Calculated properties

Crystal	Symmetry	System	Theory	Remark	Result
V<sub>3</sub>S<sub>4</sub> (trivanadium tetrasulfide)	P6<sub>3</sub>/m	point defect I<sub>S</sub> (4-fold site), site fraction 1/16	r2SCAN+SOC	-	density of states within about 0.4 eV of the Fermi energy 0.459 states/eV per atom
PbHfO<sub>3</sub> (lead hafnium oxide)	R-3	(11-20) facet, t<sub>film</sub> = 11.0 Å	DFT-PBEsol	-	E<sub>vac</sub> − E<sub>CBM</sub> 2.65 eV
MgCdZnSe3	Cm	neutral Zn vacancy, 36-atom cell	DFT-PBEsol	doubtful: the moment doesn't fit the electron count, so bands are partly filled on this k-mesh	cell spin magnetic moment 1.418 μ_B; maximum local spin moment 0.162 μ_B
AgAu5Cu	Imm2	-	PET-OMat-S (machine-learned potential)	-	formation enthalpy -0.03 eV/atom
AlB2-type scandium diboride	P6/mmm	point defect Sr<sub>Sc</sub>, site fraction 1/8	DFT (LDA)	-	density of states within about 0.4 eV of the Fermi energy 0.324 states/eV per atom
Mg2YAg	Cmcm	Hf substituting for Y, 1 in 8	DFT-PBEsol	-	ΔE<sub>sub</sub> 1.48 eV
LaRhPF (100) surface	P4/nmm	t<sub>film</sub> = 9.7 Å	r2SCAN+SOC	-	density of states within about 0.2 eV of the Fermi energy 0.276 states/eV per atom
FrPtF<sub>6</sub>	R-3m	-	mBEEF	-	density of states within about 0.4 eV of the Fermi energy 0.980 states/eV per atom
In<sub>6</sub>GaP<sub>3</sub>As<sub>4</sub>	R3m	point defect Te<sub>As</sub> (site 4 of 4), site fraction 1/16	DFT-HSE06	doubtful	ΔE<sub>sub</sub> 0.80 eV
Ti<sub>5</sub>Se<sub>3</sub>S	Cm	-	DFT-PBEsol	-	calculated band gap 0.00 eV
InAl<sub>2</sub>As<sub>3</sub>	Cc	point defect Pb<sub>In</sub>, site fraction 1/8	DFT-r2SCAN	-	a 7.131 Å; cell parameter along the b axis 12.41 Å; cell length c 7.118 Å; ⟨d⟩ from the doped site to its 4 NNs 2.782 Å; ΔV/V (per-atom volumes) 0.882 %
Nb3Mo13	Pm-3m	Ti substituting for Mo (site 3 of 4), 1 in 26	DFT-r2SCAN	-	a 6.352 Å; ⟨d⟩ from the doped site to its 8 NNs 2.764 Å; ΔV/V (per-atom volumes) 0.139 %
Al2SiSe	I-42d	(110) surface, 4.0 Å film	DFT-HSE06	-	ionization energy 5.60 eV
BeCdSn2As4	I-4	-	DFT-PBEsol	without LO-TO splitting	highest optical phonon frequency at Γ 489 1/cm
TiMoAlC	P6<sub>3</sub>mc	-	DFT-r2SCAN	-	a 3.016 Å; cell length c 13.58 Å; mass per unit volume 5.675 g/cc; average nearest-neighbor distance 2.270 Å; shortest interatomic distance 2.088 Å
Rh4Pt	I4/m	(100) surface, 9.0 Å film	DFT-r2SCAN	-	work function φ 4.83 eV
MgSc<sub>5</sub>Pt<sub>4</sub>	P4/mmm	-	r2SCAN+SOC	doubtful	density of states within about 0.2 eV of the Fermi energy 0.601 states/eV per atom
LiSnS<sub>2</sub> (10-10) surface	R-3m	t<sub>film</sub> = 8.7 Å	optPBE-vdW	-	E<sub>vac</sub> − E<sub>CBM</sub> 4.66 eV
UCuGe (11-20) surface	P-6m2	t<sub>film</sub> = 10.2 Å	optPBE-vdW	-	work function φ 4.05 eV
Li2ScSbS4	P2/m	-	DFT-HSE06	-	harmonic average of the effective mass of holes over crystal directions 0.306 m0
TaMo<sub>7</sub> (10-10) surface	R-3m	t<sub>film</sub> = 6.4 Å	DFT-HSE06	-	density of states within about 0.2 eV of the Fermi energy 0.645 states/eV per atom
YIr<sub>2</sub>P<sub>2</sub> (100) surface	P4/nmm	t<sub>film</sub> = 6.1 Å	DFT-PBEsol	-	density of states within about 0.2 eV of the Fermi energy 0.577 states/eV per atom
Ba<sub>2</sub>Au<sub>2</sub>SnAs	P-6m2	point defect Ga<sub>As</sub>, site fraction 1/4	HSE12s	-	density of states within about 0.4 eV of the Fermi energy 0.479 states/eV per atom
Ag<sub>5</sub>Cu<sub>3</sub> (11-20) surface	R3m	t<sub>film</sub> = 5.6 Å	EV93	-	density of states within about 0.2 eV of the Fermi energy 0.348 states/eV per atom
TiVMo<sub>2</sub>N<sub>4</sub> (11-20) surface	P3m1	t<sub>film</sub> = 5.6 Å	HSEsol+SOC	-	calculated band gap 0.00 eV
Sc<sub>2</sub>Ru<sub>3</sub>Ni	R-3m	point defect Zr<sub>Sc</sub>, site fraction 1/8	r2SCAN+rVV10	-	density of states within about 0.4 eV of the Fermi energy 0.797 states/eV per atom
PtGaAl<sub>4</sub>	Fddd	neutral point defect Pt<sub>i</sub>, supercell size: 24 atoms	HISS	-	density of states within about 0.4 eV of the Fermi energy 0.159 states/eV per atom
MgZr2Mo	P4/mmm	(110) surface, 4.8 Å film	DFT-r2SCAN	-	average nearest-neighbor distance 2.740 Å; height difference between the highest and lowest nuclei in the film 2.315 Å; shortest interatomic distance 2.632 Å
SrMg<sub>2</sub>Au<sub>4</sub>Al (10-10) surface	R-3m	t<sub>film</sub> = 3.9 Å	DFT-r2SCAN	-	surface energy σ 0.89 J m⁻²
ZnTe (zinc telluride)	R-3m	two-dimensional structure, layer count 2	rVV10	-	harmonic average of the effective mass of holes over crystal directions 0.206 m0
MgCN<sub>2</sub> (magnesium carbodiimide)	R-3m	point defect Te<sub>Mg</sub>, site fraction 1/8	DFT-HSE06	-	ΔE<sub>sub</sub> 7.26 eV
KNdW<sub>2</sub>O<sub>8</sub> (potassium neodymium double tungstate)	C2/m	neutral point defect V<sub>O</sub> (site 4 of 5), supercell size: 24 atoms	DFT-PBEsol	-	average outward displacement of the defect's nearest neighbors 0.306 Å; maximum host-atom displacement Δr<sub>max</sub> 0.381 Å